r²SCAN+rVV10//rev-vdW-DF2 predicts that the reaction MoHCp(CO)3(g) + 10/3 O3(g) → Mo(s) + 5 CO2(g) + 3 CO(g) + 3 H2(g) (remark: this method missed its lab check, putting depositions too far uphill) has a ΔE_rxn (electronic) of -22.93 eV, a ΔG_rxn (200 °C, each gas at 1 bar) of -27.55 eV, a ΔG_rxn (300 °C, each gas at 1 bar) of -28.43 eV and a ΔG_rxn (400 °C, each gas at 1 bar) of -29.29 eV.